DFT results

Crystal  System  Theory  Remark  Mo 3d5/2 binding energy (referenced to the Fermi level, calibrated to one measured line) [eV]  Mo 3d5/2 CLS relative to the substrate component [eV]
bare Mo(110)  surface Mo atom (bonded to 10 Mo, and to N of the adsorbate; 0.1 Å above the adsorbate-free surface's top heavy atom; one of 2 alike) beside the adsorbed product of the step N2H4 → NHNH2* + H* (N2H4 dissociates at a bond to H), coverage 0.89 per nm²  RPBE ΔSCF on r²SCAN+rVV10 geometries  the product may have lower forms  227.75  -0.14